With DFT (r2SCAN), we obtain for the (111) facet of Fe22GaB6 (Fm-3m) an E_surf of 2.4 J/m^2.
Calculations on Ba3GaN3 (P63/m) with r2SCAN+rVV10 yield a total magnetic moment per atom of 0.0 μB per atom.
Calculations on Sc2GaAs (Cmcm) with DFT (r2SCAN) yield a computed band gap of 0.0 eV.
Calculations on FeMoO4 (P-1) with r2SCAN+U yield a cell volume per atom of 11 A^3/atom.
With DFT (r2SCAN), we obtain for Hg2Ru2O7 (Fd-3m) a formation energy of -0.9 eV/atom.
Calculations on KAc3GeTe3 (I4_132) with r2SCAN+rVV10 yield a cell volume per atom of 38 A^3/atom.
With r2SCAN+U, we obtain for K4Ti3Cl10 (P2_1/c) a theoretical density of 2.33 g/cm3 and a signed distance to the hull of all other phases (positive above) of 12 meV atom⁻¹.
Calculations on Co2ZrGe (Fm-3m) with DFT (r2SCAN) yield a total magnetic moment per atom of 0.5 μB per atom.
Calculations on K2CuBi (Cmcm) with DFT (r2SCAN) yield a bulk modulus B of 18 GPa.
Calculations on the (021) facet of TaWB2 (Pmc2_1) with DFT (r2SCAN) yield an E_surf of 3.1 J/m^2.
Calculations on Cs(H2S)(SeH) (Pnma) with DFT (r2SCAN) yield a hole polaron level above the VBM of 2.18 eV and a self-trapping energy for holes of 0.72 eV.
With DFT (r2SCAN), we obtain for TmMgScCS2 (P3m1) a formation energy of -1.6 eV/atom.
Calculations on SrCaNCl (R3m) with hybrid DFT (HSE06) yield a computed Eg (direct) of 3.14 eV.
Calculations on the (0001) facet of Ir2Si3Se3 (R-3) with r2SCAN+rVV10 yield an E_surf of 1.1 J/m^2.
With hybrid DFT (HSE06), we obtain for Sc2MoO6 (P2/c) a computed band gap of 3.9 eV.
With DFT (LDA), we obtain for VCuSi (P4/nmm) (elements: metals) a lowest antisite pair formation energy of 2.00 eV.
With hybrid DFT (HSE06), we obtain for Rb2Bi2Hf3S10 (P4_2/m) a computed Eg (direct) of 2.22 eV.
With DFT (r2SCAN), we obtain for YV6S8 (P2/m) a total magnetic moment per atom of 0.0 μB per atom.
With hybrid DFT (HSE06), we obtain for NaLiBiSbSe4 (P2/m) a computed Eg (direct) of 1.45 eV.
With DFT (r2SCAN), we obtain for aragonite-type NdBO3 an ε∞ of 3.56, a frequency of the lowest-lying optic mode at the zone centre of 104 1/cm and an ω_max(Γ) with LO–TO splitting of 1416 1/cm.
Calculations on the (510) facet of Ti4Os5Ge (C2/m) with DFT (r2SCAN) yield a work function Φ of 4.8 eV.
Calculations on Ag6Re2O8TeSe (P2_1) with DFT (r2SCAN) yield a formation energy of -0.9 eV/atom.
Calculations on the (11-1) facet of Er2Ru2Sn (C2/c) with DFT (r2SCAN) (remark: on (11−1), with the saddle 0.78 eV below the gas) yield a r2SCAN activation energy for N2 dissociation from the gas phase of 0.00 eV.
Calculations on a neutral O vacancy (VO) in Ba3LaRu2Ta2O12 (Pn-3m) (μ_O at the O-rich limit) with DFT (r2SCAN) yield a defect formation energy of 5.1 eV.
Calculations on BiAl2O3F3 (P6_3cm) with hybrid DFT (HSE06) yield a computed Eg (direct) of 6.38 eV.
Calculations on Ba3CaAl8 (Pmma) with a learned potential, on a structure that the potential relaxed and DFT didn't yield a volume of the MLFF-optimized structure without DFT optimization of 25.64 A^3/atom, an E_f (MLIP energy and geometry, not DFT-relaxed) of -0.300 eV/atom and a MLIP energy above competing phases (MLIP-relaxed structure, no DFT relaxation) of 13 meV atom⁻¹.
With DFT (r2SCAN), we obtain for Sr2TaN3 (C2/c) a computed Eg (direct) of 2.93 eV.
Calculations on Mg5Al3 (P6_3/mcm) with DFT (r2SCAN) yield a formation energy of 0.1 eV/atom.
Calculations on La5RhTe4 (P-42m) with r2SCAN+rVV10 yield a cell volume per atom of 33 A^3/atom.
With DFT (r2SCAN), we obtain for Nb5MoC6 (Cmcm) a G of 199 GPa and a modulus of elasticity in tension of 494 GPa.
Calculations on the (011) facet of NbMoAl6 (Cmmm) (sites: 2) with RPA, on RPBE's structures yield an adsorption energy of CO in the random phase approximation of -1.75 eV.
Calculations on Rb2B3C13 (P6/mmm) with DFT (r2SCAN) yield a total magnetic moment per atom of 0.0 μB per atom.